Calculated properties

Compound	System	Functional	Wiberg bond order between the central Ge and the leaving O	IAO atomic charge at the Ge centre [e]	IAO charge q(O) of the leaving atom [e]
the fourth transition state in the aqueous cleavage of the Ge-O bond of Ge(OH)3-OGe(OH)3 (a cluster model of GeO2) by water	4 further explicit waters, in pure water, associative path; at this point: Ge-O breaks	ωB97M-V/SMD//B3LYP-D4	0.12	1.77	-0.85